DFT results

CaF₅Mn (C2/c) | r2SCAN+U | bulk modulus: 75 GPa
Bi₃Sr₅ (P6₃/mcm) | r2SCAN+rVV10 | electrons per atom (filled shells, Bi 6s): 1.8 | band centre from the Fermi level (filled shells, Bi 6s): -10.77 eV | electrons per atom (filled shells, Bi 6p): 4.9 | band centre from the Fermi level (filled shells, Bi 6p): -2.23 eV
Sc2AgAl3 (Fmmm) | r²SCAN | states at the Fermi level per eV per atom of its element (Sc 3d): 1.11 | states at the Fermi level per eV per atom of its element (Ag 4d): 0.10 | states at the Fermi level per eV per atom of its element (Al 3p): 0.30
CaFeO3 (Pnma) | r2SCAN+U | electrons per atom (filled shells, Fe 3d): 5.6 | band centre from the Fermi level (filled shells, Fe 3d): -6.18 eV | electrons per atom (filled shells, O 2p): 5.1 | band centre from the Fermi level (filled shells, O 2p): -2.86 eV
TaV5C6 (C2/m) | r²SCAN | elastic constant (C11): 599 GPa | elastic constant (C12): 154 GPa | elastic constant (C13): 170 GPa | elastic constant (C22): 580 GPa | elastic constant (C23): 161 GPa | elastic constant (C33): 587 GPa
Ca₂Ir₂Sn₃Zn (Cm) | r²SCAN | formation energy: -0.6 eV per atom
Ag₄Si₂Y (Cmmm) | r²SCAN | formation energy: -0.3 eV per atom
Ru2CrAl (P4/mmm) | r²SCAN | unscreened plasma energy of free electrons: 3.66 eV | least unscreened plasma energy over polarisations: 1.24 eV | lowest plasmon: 20.24 eV | sunlight absorbed by an opaque piece: 40 % | daylight through a 10 nm film: 12 % | width of hyperbolic range: 0.00 eV
As₂CuLa (P4/nmm) | r²SCAN | wavelength (dip in reflectance): 630 nm | reflectance (dip in reflectance): 38 %
C₆H₁₁Cl₂N₃O₁₀ (P-1) | r2SCAN+rVV10 | mean Bader charge (C): 0.45 e | mean Bader charge (H): 0.41 e | mean Bader charge (O): -1.08 e | mean Bader charge (N): -1.02 e | mean Bader charge (Cl): 3.31 e
AgBr₈Cs₂Hg₂ (C2/m) | r2SCAN+rVV10 | states at the Fermi level per eV per atom of its element (Ag 4d): 0.56 | states at the Fermi level per eV per atom of its element (Hg 5d): 0.001 | states at the Fermi level per eV per atom of its element (Br 4p): 0.20
Ni₂SbSnSr (P4/nmm) | r²SCAN | colour CIELAB (L*): 72 | colour CIELAB (a*): 6 | colour CIELAB (b*): 17 | colour CIELAB (C*): 18